{"formula": "the aqueous cleavage of the Ga-P bond of Ga(OH)2(H2O)-PH2 (a cluster model of GaP) by HF", "case": "4 further explicit waters, etchant at 1 mol/L, a path on which the metal first binds the new group", "xc": "ωB97M-V/C-PCM//B3LYP-D4", "remark": "this method missed its lab check; the metal has fewer neighbors than in many solids, so may react far more easily than its film; the metal may hold too few waters; ωB97M-V's barriers on metals are below measured ones", "ΔG‡(25 °C, largest rise from reactants or any earlier minimum, incl. off-path) [kJ mol⁻¹]": 80.2, "log10 of the per-bond transition state theory rate in s⁻¹ at 25 °C in 1 M etchant": -1.3}